Simulation summary

When SnMg3O (Pm-3m) is calculated with HSE06 with spin-orbit coupling, the abs(E_node − EF) for the nearest Weyl or Dirac node (HSE06) is 0.27 eV, the HSE06 separation of the Weyl nodes closest to the Fermi level is 0.00 Å⁻¹, the minimum bandgap over a sphere centred on the nearest Weyl or Dirac node, calculated with HSE06 is 0.043 eV and the log10 of the conduction electron concentration in cm⁻³ at 300 K (HSE06) is 20.4.